Simulation summary

## AgPb3Se3Br in Pm-3m
r²SCAN+rVV10 results
magnetic moment: 0.00 Bohr magnetons per atom

## Ca2PtGeP4 in Cmmm
r²SCAN results
magnetic moment: 0.00 Bohr magnetons per atom

## Cu2RhO2F in Cmcm
r²SCAN results
magnetic moment: 0.00 Bohr magnetons per atom

## MgAl3GeN5 in Pm
r²SCAN results
magnetic moment: 0.00 Bohr magnetons per atom

## Cr2MoO7 in Cm
r²SCAN results
remark: the magnetic order is undecided
magnetic moment: 0.00 Bohr magnetons per atom

## Zr18Ti5Mo3Co2 in P-6m2
r²SCAN results
remark: the magnetic order is undecided
magnetic moment: 0.21 Bohr magnetons per atom

## TiV2In in Fm-3m
r²SCAN results
magnetic moment: 0.20 Bohr magnetons per atom

## ZnFeInO4 in P4/mmm
r²SCAN+U results
magnetic moment: 0.00 Bohr magnetons per atom

## TaSe in P2_1/m
r²SCAN+rVV10 results
magnetic moment: 0.00 Bohr magnetons per atom

## Sc2I2Br in C2/m
r²SCAN+D4 results
magnetic moment: 0.00 Bohr magnetons per atom

## CuMg4Mo6N12 in P312
PBEsol results
magnetic moment: 0.00 Bohr magnetons per atom

## lanthanum disilicate in C2/m
r²SCAN results
magnetic moment: 0.00 Bohr magnetons per atom